Computed values

When Nb₂TiZr₃Ge₄ (space group Amm2) is calculated with BEEF-vdW, the density of electronic states g(E) within roughly 0.2 eV on either side of the Fermi level is 0.486 states/eV per atom.
We ran PBEsol on AlAuSe₂ (space group R3m) and found that its density of electronic states g(E) within roughly 0.2 eV on either side of the Fermi level is 0.177 states/eV per atom and its average vF is 3.509 10⁵ m/s.
When Cu₄AgIr₃ (space group Cm) is calculated with PBEsol, the density of electronic states g(E) within roughly 0.2 eV on either side of the Fermi level is 1.052 states/eV per atom.
When GaB₄N₂P₃ (space group R3m) is calculated with GFN1-xTB (tight binding), the density of electronic states g(E) within roughly 0.2 eV on either side of the Fermi level is 0.129 states/eV per atom.
We ran optB88-vdW on Ga₃Al₃AgSr (space group P4mm) (-0.5% isotropic strain within the (100) plane) (remark: doubtful) and found that its density of electronic states g(E) within roughly 0.2 eV on either side of the Fermi level is 0.236 states/eV per atom.
When FePd3Cu (space group Cmcm) is calculated with HSE06, the density of electronic states g(E) within roughly 0.2 eV on either side of the Fermi level is 0.294 states/eV per atom, the near-EF spin polarization is -34.40 % and the largest local spin magnetic moment μ_spin is 3.806 Bohr magnetons.
We ran r²SCAN on C11b NbSi₂ (space group I4/mmm) and found that its density of electronic states g(E) within roughly 0.2 eV on either side of the Fermi level is 0.287 states/eV per atom and its average vF is 7.327 10⁵ m/s.
We ran SOGGA on Mn2NiIn3 (space group P4/mmm) and found that its density of electronic states g(E) within roughly 0.2 eV on either side of the Fermi level is 0.651 states/eV per atom, its near-EF spin polarization is -12.52 % and its largest local spin magnetic moment μ_spin is 3.009 Bohr magnetons.
When CuLuP₂ (space group P4/nmm) is calculated with r2SCAN+SOC, the density of electronic states g(E) within roughly 0.2 eV on either side of the Fermi level is 0.187 states/eV per atom.
We ran LDA on Zr2AgNi3In2 (space group P-4m2) (-3% uniaxial strain along [001]) and found that its density of electronic states g(E) within roughly 0.2 eV on either side of the Fermi level is 0.676 states/eV per atom.
When HfPdNiAl (space group F-43m) is calculated with LDA, the density of electronic states g(E) within roughly 0.2 eV on either side of the Fermi level is 0.643 states/eV per atom, the average vF is 4.205 10⁵ m/s and the energy relative to the P3̄m1 phase is 42.75 meV per atom.
When Sc3RhCu2Al3 (space group P-62m) is calculated with MS-B86bl, the density of electronic states g(E) within roughly 0.2 eV on either side of the Fermi level is 0.788 states/eV per atom.
When AlHf₂N (space group R3m) (with the lattice vectors of Hf₂InN) is calculated with vdW-DF2, the density of electronic states g(E) within roughly 0.2 eV on either side of the Fermi level is 0.419 states/eV per atom and the average vF is 4.386 10⁵ m/s.
When Ti₂TaSe₆ (space group C2/m) (-1.2% isotropic strain within the (001) plane) is calculated with optB88-vdW, the density of electronic states g(E) within roughly 0.2 eV on either side of the Fermi level is 0.439 states/eV per atom.
When ordered Mg₀.₅Hg₀.₅Se (space group C2/m) is calculated with r²SCAN, the density of electronic states g(E) within roughly 0.2 eV on either side of the Fermi level is 0.256 states/eV per atom.
We ran LDA on α-MoB₂ (-0.5% [11̄00] uniaxial strain) and found that its density of electronic states g(E) within roughly 0.2 eV on either side of the Fermi level is 0.470 states/eV per atom, its average vF is 6.697 10⁵ m/s, its energy relative to the unstrained structure is 0.334 meV per atom and its uniaxial stress σ (positive in tension) is -2.552 GPa.